{"formula": "SiMeCl3 adsorbed on bare Rh(111)", "case": "molecular adsorption, coverage 1.01 nm⁻²", "xc": "r2SCAN+rVV10", "remark": "at best metastable, as a reacted form is lower in r2SCAN+rVV10", "shortest interfacial Cl-Rh bond, adsorbate Cl to substrate Rh [angstrom]": 2.61, "largest Δd(Si-Cl) on adsorption [angstrom]": 0.027, "largest Δd(Si-C) on adsorption [angstrom]": -0.009, "largest Δd(C-H) on adsorption [angstrom]": 0.008}